Computed values

orthorhombic In2Ni4Zr2CdMg (#38) by LDA (remark: doubtful: it includes the strain energy of another functional's geometry) -> mixing energy relative to MgZrNi2In and CdZrNi2In in the Cmmm structure -3.535 meV atom⁻¹